Computed values

[r2SCAN] amorphous In-Ga-Zn-O (In:Ga:Zn = 4:2:3), O atom (bonded to 1 In, 1 Ga and 2 Zn; 3.91 Å from the defect) at interstitial H (charge -1; as H on metal; nearest metals In at 1.8 Å, In at 2.0 Å, Ga at 2.8 Å, Zn at 3.3 Å and Zn at 3.4 Å) (remark: not checked against measurements; a learned potential made the glass; usually not the lowest form at this charge; includes a lasting rearrangement of the glass; without the cell's charged background, about 0.2 eV higher per unit of positive charge; with the core hole its sign may differ): initial-state O 1s binding-energy shift (relative to its element's mean in the defect-free film) = 0.07 eV, initial-state O 1s binding-energy shift (relative to the same atom without the defect) = 0.02 eV